Simulation summary

Task: estimate the PBEsol+D3(BJ) result for TeAsI (P21/m, monoclinic) (ε_biax = +2.4% in the (100) plane, all other strains zero).
Answer: hole mass (harmonic mean over directions) 0.973 m_e